First-principles data

[PET-OMat-S (machine-learned potential)] Al4Pd3PtLa2 (space group P-4m2), Si substituting for Al (site 2 of 3), site fraction 1/16: substitutional energy = -0.13 eV